Computed values

r2SCAN run on Al₆MoTi (C2/m, #12), neutral Al monovacancy (next to 8 Al, 1 Mo and 3 Ti), 24-atom cell, from the pure elements finished: formation energy = 2.44 eV
PBE+D3 run on Ga₂CS (P3m1, #156), neutral Ga monovacancy (3-fold site), under +2% of biaxial strain in the (0001) plane (on the ordered crystal's own axes), 36-atom cell, from the pure elements (remark: doubtful: it includes the strain energy of another functional's geometry) finished: formation energy = 4.30 eV
PW91 run on Al₄CuRh (I422, #97), neutral Cu monovacancy, 24-atom cell, from the pure elements (remark: doubtful: it includes the strain energy of another functional's geometry) finished: formation energy = 1.05 eV
rSCAN run on SnHfS₄ (P-3m1, #164), neutral antisite S on the Sn sublattice, 24-atom cell, from the pure elements (remark: doubtful: it includes the strain energy of another functional's geometry) finished: formation energy = 3.40 eV